First-principles data

Calculations on Mn3Si (P63/mmc) with r2SCAN (remark: not the ground state) yield a DOS within ~0.2 eV of E_F of 0.429 states/eV per atom, a near-E_F spin polarization of -2.97 % and a largest atomic spin magnetic moment of 3.300 μB. Measurements on Mn3Si (Heusler type, Fm-3m) find an ordered moment of 0.2 μB (for Mn, Mn II site, approximate).